amorphous Ga-Zn oxide (Ga:Zn = 1:2), Zn atom (neighbours O at 1.84, 1.85 and 1.94 Å; nearest metal Zn at 2.74 Å; 2.49 Å from the defect) at an O vacancy (charge +1; the missing O was bonded to 1 Ga and 2 Zn; nearest metals Zn at 1.7 Å, Ga at 1.9 Å, Zn at 2.5 Å, Zn at 3.4 Å and Zn at 3.4 Å) | r2SCAN meta-GGA (remark: not checked against measurements; a learned potential made the glass; the isotropic part lacks core polarization; this form is never the stable one in HSE06) | a_iso(⁶⁷Zn): -5.5 MHz | principal value of A(⁶⁷Zn) with the smallest magnitude: -4.1 MHz | ⁶⁷Zn hyperfine coupling A_yy (intermediate-magnitude principal value): -5.9 MHz | principal value of A(⁶⁷Zn) with the largest magnitude: -6.5 MHz